CuSiB6 (Cmce) / HSEsol / net magnetic moment μ 0.00 μ_B/atom